Computed values

low-density a-InGaZnO4 model with ρ = 4.75 g·cm⁻³, nearest metal to an H on metal at interstitial H (charge -1) / LAK ΔSCF on r²SCAN geometries (remark: not checked against measurements; a learned potential made the glass; most sites include a lasting rearrangement of the glass; most sites probably have a lower form) / site-to-site variation (1σ) in the Zn 2p core-level shift across the 7 sites where the atom in question is Zn 0.45 eV